First-principles data

amorphous HfO2 with 6.7×10¹⁴ OH/cm², reaction O-H* + Hf(OiPr)4 → O-Hf(OiPr)3* + iPrOH (Hf(OiPr)4 = tetraisopropoxohafnium) at a full inhibitor layer of aniline (bound by aniline + OH* → C6H6N* + H2O; 4.2 per nm²), less one molecule per cell,, in-plane cell area 1.19 nm² | optB88-vdW//r2SCAN+rVV10 (remark: not checked against measurements; from a constrained structure, not a true saddle; one patch of a glass that a learned potential made; the true top may be higher) | apparent barrier (transition state vs. separated reactants): -0.58 eV | ΔE_TS, inhibited minus uninhibited surface, each at its best site: 2.02 eV
bare W(110) slab, reaction [C8H18O3P]H* + Hf(NMe2)4 → [C8H18O3P]Hf(NMe2)3* + HNMe2 (Hf(NMe2)4 = tetrakis(dimethylamido)hafnium) at a full inhibitor layer of octylphosphonic acid (bound by OctPO3H2 → PC8H18O3* + ½ H2; 5.4 per nm²), surface cell area 1.48 nm², p = 10 Pa | transition-state theory on rev-vdW-DF2//r2SCAN+rVV10 (remark: not checked against measurements; from a constrained structure, not a true saddle; with estimated vibrations) | Arrhenius activation energy E_a with the adsorbed state as initial state, T = 250 °C: 9.17 eV | log k (base 10, k in s⁻¹) for the surface reaction from the adsorbed state at 250 °C: -79.8 | log10 of the reaction probability at 250 °C: -94.8
bare Cu(100), reaction RuO4 → RuO3* + O*, 1.01 nm² cell, gas at 10 Pa | transition-state theory on optB88-vdW//r2SCAN+rVV10 (remark: r2SCAN+rVV10 missed its lab check on sticking probabilities; a higher saddle may lie on the way; the path was followed in a higher electronic state) | lg(r_net / s⁻¹) per site, competing pathways excluded, T = 150 °C: 4.3 | lg(r_net / s⁻¹) per site, competing pathways excluded, T = 250 °C: 4.1 | lg(r_net / s⁻¹) per site, competing pathways excluded, T = 350 °C: 3.7 | lg(r_net / s⁻¹) per site, competing pathways excluded, T = 450 °C: 3.2
amorphous SiO2 with 4.1×10¹⁴ OH/cm², (ethylcyclopentadienyl)(pyrrolyl)ruthenium adsorbed on a full inhibitor layer of (dimethylamino)trimethylsilane (bound by SiMe3(NMe2) + H* → SiC3H9* + C2H7N; 2.8 per nm²), less one molecule per cell,, surface cell area 1.45 nm², p = 10 Pa | transition-state theory on r2SCAN+rVV10 (remark: not checked against measurements; one patch of a glass that a learned potential made; the slab has a lower form; with estimated vibrations) | base-10 logarithm of the equilibrium fractional coverage of the intact adsorbate at 250 °C, without reactions: -7.8
bare TiN(100) surface, GaCl3 adsorbed on a full inhibitor layer of butanethiol (bound by BuSH → C4H9S* + ½ H2; 5.6 per nm²), in-plane cell area 1.78 nm² | r2SCAN+rVV10 (remark: not checked against measurements; the reference layer relaxed to a lower form) | molecular adsorption energy (negative if bound): -0.42 eV
bare Ru(0001) slab, dimethylbis(methylcyclopentadienyl)hafnium adsorbed on a full inhibitor layer of butanethiol (bound by BuSH → C4H9S* + ½ H2; 5.7 per nm²), less one molecule per cell,, in-plane cell area 1.57 nm² | optB88-vdW//r2SCAN+rVV10 (remark: not checked against measurements) | molecular adsorption energy (negative if bound): -0.95 eV